DFT results

1. 1T-hafnium disulfide (space group P-3m1), antimony substituting for hafnium: DD-RSH-CAM (remark: this charge state isn't settled) minimum Sb–S interatomic distance in charge state +1 2.50 Å, Sb dopant offset from the lattice site at q = +1 0.00 Å, minimum Sb–S interatomic distance in charge state -1 2.61 Å, Sb dopant offset from the lattice site at q = -1 0.01 Å
2. decomposition of surface-bound CH2NH to surface-bound CH2 and NH on aluminum-terminated Al3Ti(110): harmonic transition-state theory on RPBE//rev-vdW-DF2 lg(k_fwd/s⁻¹) at 200 °C 3.0, lg(k_fwd/s⁻¹) at 300 °C 4.9, lg(k_fwd/s⁻¹) at 400 °C 6.2, log10 kb (s⁻¹ per site, unit coverages) at 300 °C -5.1, log10 of the reactive sticking coefficient at 300 °C -6.3
3. initially clean AlN(10-10) with 4.3 adsorbed HBr molecules per nm², removal of one surface atom as NH3(g), 0.93 nm² cell: HSE06//r2SCAN+rVV10 (remark: not checked against measurements; an upper bound) removal energy at the easiest site found, with any ligands taken from the surface 5.81 eV
4. amorphous In-Ga-Zn oxide (In:Ga:Zn = 2:3:1), Zn atom (bonded to 4 O; 1.46 Å from the defect) at an O vacancy holding one H (charge -1; as H on metal; the missing O was bonded to 1 In, 2 Ga and 1 Zn; nearest metals Zn at 1.5 Å, Ga at 1.8 Å, Ga at 2.1 Å, Zn at 2.6 Å and In at 3.6 Å): LAK on r2SCAN geometries (remark: such values missed their lab check; a learned potential made the glass; metals trap two of the electrons, and in HSE06 such forms are almost never as stable as charge +1) ⁶⁷Zn NQCC (C_Q) 6.9 MHz
5. anatase (titanium dioxide), fluorine substituting for oxygen complexed with a hydrogen interstitial defect, charge +2, C1 but nearly Cs symmetry, local vibrational mode: the highest of 2, mainly a stretch of O-H: HSE06 at r2SCAN's lattice (remark: the defect's name may not fit its relaxed structure) vibrational frequency in the harmonic approximation 3640 cm⁻¹
6. COOH* on Mo(321): rev-vdW-DF2 (remark: this method missed its lab check) E_f [H2O(g)/CH4(g)/H2(g) reference] 0.37 eV
7. amorphous Si2N2O surface terminated with 1.7 NH2, 3.4 OH and 3.4 NH groups per nm², reaction O-H* + GeH4 → O-GeH3* + H2, 1.18 nm² cell, gas at 10 Pa: transition-state theory on r2SCAN+rVV10 (remark: not checked against measurements; its edge-sharing tetrahedra may be unusually reactive; one patch of a glass that a learned potential made; the slab has a lower form) log10 of the pre-exponential of the product desorption step in s⁻¹ at 250 °C 12.0, log10 k in s⁻¹ for the product desorption step at 250 °C 12.3
8. Si-terminated (0001) surface of 4H-SiC with one hydrogen atom adsorbed on each terminal Si, F atom (in CHF2; bonded to C; one of 2 alike) of reacted CF2 (turned into CHF2 (with H from the slab, on Si)), coverage 1.02 per nm²: r2SCAN+rVV10 (remark: other products may be lower) F–C bond length 1.38 Å, height relative to the topmost heavy atom of the surface before adsorption 2.5 Å
9. half-Heusler MgPdSb: DFT-PBEsol (remark: not checked against measurements) electron-phonon coupling parameter 0.333, transport EPC constant λtr 0.332, Allen-Dynes logarithmic average phonon frequency 13.1 meV
10. h-BN (space group P63/mmc), interstitial Cr: r2SCAN+rVV10 with HSE06 band edges (remark: a lower state may be missing) maximum stable charge state 2 e, lowest stable charge state -1 e
11. amorphous SiO2 with a surface OH density of 4.1 nm⁻², band of the O-H stretch of hydrogen-bonded OH bonded to Si (one mode per cell) at the reacting site before the step O-H* + Si(nPr)(OMe)3 → O-Si(nPr)(OMe)2* + MeOH, 1.5 nm² cell: r2SCAN+rVV10 (remark: not checked against measurements; one small patch, and a learned potential made the glass) IIR per cell (E ⊥ surface) 12 km/mol
12. surface reaction SiHF_ads → SiF_ads + H_ads on single-crystal Ir(111): RPBE//rev-vdW-DF2 (remark: not checked against measurements) reaction energy relative to isolated adsorbed species, without coadsorbate interactions -0.78 eV
13. amorphous MoO3 with 4.1 OH per nm² (a model of molybdenum's native oxide) versus amorphous SiO2 with 4.1 OH per nm², initial uptake of bis(acetylacetonato)dicarbonylruthenium with no inhibitor, precursor at 10 Pa: transition-state theory on optB88-vdW//r2SCAN+rVV10 (no better than guessing on published processes) (remark: r2SCAN+rVV10 missed its lab check on sticking probabilities; first steps on ideal surfaces, not a film's selectivity; one patch of a glass that a learned potential made; the limits are for a further step that takes 1 s or no time; the slab has a lower form; this approach missed its lab check on selectivity; uptake on SiO2 is rough; uptake on oxidised Mo is rough) lower bound on log₁₀(r_Mo,ox/r_SiO2) for oxidized Mo at 150 °C -1.8, upper limit of log10 of the uptake rate on oxidized Mo over that on SiO2 at 150 °C 5.8
14. isolated Pd atom on free-standing monolayer 1H-MoS2 stretched biaxially by 6%, with two closest-spaced S vacancies on opposite faces, where it lands, in a periodic sheet of 79 atoms: r2SCAN+rVV10 highest occupied level relative to vacuum on the atom side -5.69 eV, ε_LUMO relative to E_vac on the atom's side -5.43 eV
15. isolated system of one neutral sulfur atom and one neutral niobium atom, lowest electronic state found, head-on collision, by centre-of-mass energy: scalar-relativistic ωB97M-V (remark: not checked against measurements) internuclear separation at closest approach for E = 1000 eV 0.535 Å, internuclear separation at closest approach for E = 3000 eV 0.3637 Å
16. Li2AgIn (space group F-43m): r2SCAN + SOC (remark: not checked against measurements) total Fermi surface area, summed over both spins 31.1 Å⁻², average Fermi velocity 11.2 ×10⁵ m/s, density of states at the Fermi level 0.310 states/(eV atom)